DFT results

With DFT-r2SCAN, we obtain for Al2RhRu2Nb (space group P4mm) a product of resistivity and electron mean free path along the c direction of 46.70 10⁻¹⁶ Ω m².